AlGaNP (space group No. 6) by GGA-PBEsol -> min. N–1NN distance 1.884 Å, first-shell N bond distance (max.) 2.169 Å
γ-cesium tin bromide by r²SCAN -> heat of formation -1.5 eV atom⁻¹
Ta2WN3 (space group R32) by rev-vdW-DF2 -> mean atomic volume 11 Å^3/atom
Ga₂FeTe₄ (space group No. 111), +1% (001) biaxial strain by LDA -> total magnetic moment per atom 0.0 μ_B/atom
Cd₃B₂Sn₃C₂ (space group No. 187) by r²SCAN -> electronic density of states near the Fermi level (within about 0.2 eV) 0.219 states/eV per atom
Al₂Ru₄NbTi (space group No. 166), +0.5% (0001) biaxial strain by r²SCAN -> strain perpendicular to the (0001) plane -0.429 %
SnSi₃O₈ (space group No. 143) by GGA-PBEsol -> mean atomic volume 18 Å^3/atom
bismuth monoselenide (BiSe) (space group No. 194), cell parameters taken from InSe by revPBE (remark: doubtful) -> electronic density of states near the Fermi level (within about 0.2 eV) 0.524 states/eV per atom, average Fermi velocity 7.058 10⁵ m/s
Nb2TiVO8 (space group Cm) by CHGNet 0.3.0 (machine-learned potential) -> G_Hill 24.65 GPa, Hill-averaged Young's modulus 69.43 GPa, polycrystalline Poisson's ratio ν (Hill average) 0.408, longitudinal acoustic velocity (polycrystalline average) 6.112 km s⁻¹, transverse sound velocity vt of the polycrystalline aggregate 2.409 km s⁻¹, Debye temperature derived from elastic moduli 341.9 K
PtPdNi2Ge4 (space group Pm), +1% biaxial strain in the (001) plane by GGA-PBEsol -> mean atomic volume 15 Å^3/atom
In₂MgGeO₆ (space group No. 187), pressure: 4 GPa by PET-OMAD-S+D3(BJ) (machine-learned potential) -> mean atomic volume 11 Å^3/atom
PbAg₂Si (space group No. 194) by MACE-MPA-0 (machine-learned potential) -> lowest optical phonon frequency at Γ (imaginary shown as negative) -120.9 cm-1